Computed values

compound; space group; functional; result
Pb2TiO(SeO3)2ClF; P2_1; r2SCAN; "average Bader charge of Pb 1.50 e; average Bader charge of Ti 2.39 e; average Bader charge of Se 2.07 e; average Bader charge of Cl -0.70 e; average Bader charge of O -1.15 e; average Bader charge of F -0.75 e"
Bi2Te7Cl8; P-1; r2SCAN+rVV10; "average Bader charge of Bi 1.75 e; average Bader charge of Te 0.22 e; average Bader charge of Cl -0.63 e"
Hf2Rh5GaB2 (hafnium rhodium gallium boride); P4/mbm; r2SCAN; "average Bader charge of Hf 1.84 e; average Bader charge of Rh -0.73 e; average Bader charge of Ga 0.41 e; average Bader charge of B -0.22 e"
Ba3P14 (barium phosphide); P2_1/c; r2SCAN; "average Bader charge of Ba 1.47 e; average Bader charge of P -0.32 e"
Cr4ZnAlC2; P-6m2; r2SCAN; "average Bader charge of Cr 0.77 e; average Bader charge of Zn -0.32 e; average Bader charge of Al 0.31 e; average Bader charge of C -1.53 e"
Na3AgCl4 (sodium silver chloride); I4/mmm; r2SCAN; "average Bader charge of Na 0.88 e; average Bader charge of Ag 0.60 e; average Bader charge of Cl -0.81 e"
NH4NaSO4·2H2O; P212121; r2SCAN+rVV10; "average Bader charge of Na 0.90 e; average Bader charge of N -1.20 e; average Bader charge of H 0.57 e; average Bader charge of S 4.07 e; average Bader charge of O -1.38 e"
NaInCr2O8·2H2O; C2/m; r2SCAN; "average Bader charge of Na 0.92 e; average Bader charge of In 2.11 e; average Bader charge of Cr 2.21 e; average Bader charge of O -1.01 e; average Bader charge of H 0.66 e"
La2Cu2Si; C2/m; r2SCAN; "average Bader charge of La 1.35 e; average Bader charge of Cu -0.82 e; average Bader charge of Si -1.07 e"
La-Al-Sn compound La2Al2Sn; Cmcm; r2SCAN; "average Bader charge of La 1.32 e; average Bader charge of Al -0.36 e; average Bader charge of Sn -1.92 e"
Hf-Cr-In compound HfCrIn5; P4/mmm; r2SCAN; "average Bader charge of Hf 1.17 e; average Bader charge of Cr 0.43 e; average Bader charge of In -0.32 e"
Sr-Rh-Pb compound Sr3Rh4Pb13; Pm-3n; r2SCAN; "average Bader charge of Sr 1.38 e; average Bader charge of Rh -0.76 e; average Bader charge of Pb -0.09 e"
C16H12FIO2S; P-1; r2SCAN+rVV10; "average Bader charge of C 0.05 e; average Bader charge of H 0.08 e; average Bader charge of O -1.24 e; average Bader charge of S 1.41 e; average Bader charge of I 0.09 e; average Bader charge of F -0.70 e"
Ba2BiScS5 (barium bismuth scandium sulfide); Cmc2_1; r2SCAN+rVV10; "average Bader charge of Ba 1.48 e; average Bader charge of Bi 1.27 e; average Bader charge of Sc 1.88 e; average Bader charge of S -1.22 e"
Ge2AsTe4; C2/m; r2SCAN+rVV10; "average Bader charge of Ge 0.42 e; average Bader charge of As 0.17 e; average Bader charge of Te -0.25 e"
Ni-Pt compound NiPt2; Immm; r2SCAN; "average Bader charge of Ni 0.47 e; average Bader charge of Pt -0.24 e"
In2Ga; C2/m; r2SCAN; "average Bader charge of In 0.05 e; average Bader charge of Ga -0.11 e"
Sr2Cu4ZnSi3; P-4m2; r2SCAN; "average Bader charge of Sr 1.35 e; average Bader charge of Cu -0.38 e; average Bader charge of Zn 0.08 e; average Bader charge of Si -0.42 e"
Ga5P3Te3; Pmm2; r2SCAN+rVV10; "average Bader charge of Ga 0.81 e; average Bader charge of P -0.89 e; average Bader charge of Te -0.46 e"
PdC10N2H10Cl2; P-1; r2SCAN+rVV10; "average Bader charge of N -1.28 e; average Bader charge of H 0.10 e; average Bader charge of Pd 0.75 e; average Bader charge of C 0.19 e; average Bader charge of Cl -0.57 e"
Pt-Au compound Pt2Au7; P-62m; r2SCAN; "average Bader charge of Pt -0.11 e; average Bader charge of Au 0.03 e"
Mg-Ag compound Mg5Ag6; Immm; r2SCAN; "average Bader charge of Mg 1.53 e; average Bader charge of Ag -1.28 e"
La2CuO4 (lanthanum copper oxide); Cmce; r2SCAN; "average Bader charge of La 2.10 e; average Bader charge of Cu 1.13 e; average Bader charge of O -1.33 e"
Rb6HgSe4 (rubidium mercury selenide); P6_3mc; r2SCAN+rVV10; "average Bader charge of Rb 0.77 e; average Bader charge of Hg 0.29 e; average Bader charge of Se -1.23 e"
Ta-Nb-Fe-Ga compound Ta2NbFe8Ga; P3m1; r2SCAN; "average Bader charge of Ta 0.91 e; average Bader charge of Nb 0.94 e; average Bader charge of Fe -0.34 e; average Bader charge of Ga 0.00 e"
La-Al compound La7Al; Fm-3m; r2SCAN; "average Bader charge of La 0.21 e; average Bader charge of Al -1.47 e"
MgPd5Bi; P4/mmm; r2SCAN; "average Bader charge of Mg 1.62 e; average Bader charge of Pd -0.43 e; average Bader charge of Bi 0.56 e"
La6Ge2AsTe3; C2/m; r2SCAN+rVV10; "average Bader charge of La 1.58 e; average Bader charge of Ge -1.89 e; average Bader charge of As -1.75 e; average Bader charge of Te -1.32 e"
Ti6C4Bi; Cmcm; r2SCAN; "average Bader charge of Ti 1.52 e; average Bader charge of C -1.97 e; average Bader charge of Bi -1.24 e"
VOF3; P21/c; r2SCAN+rVV10; "average Bader charge of V 2.41 e; average Bader charge of O -0.59 e; average Bader charge of F -0.61 e"
ZnNiGeO4; Cmcm; r2SCAN+U; "average Bader charge of Zn 1.31 e; average Bader charge of Ni 1.39 e; average Bader charge of Ge 2.41 e; average Bader charge of O -1.28 e"
P4ON6; Pnnm; r2SCAN; "average Bader charge of P 3.72 e; average Bader charge of O -1.63 e; average Bader charge of N -2.21 e"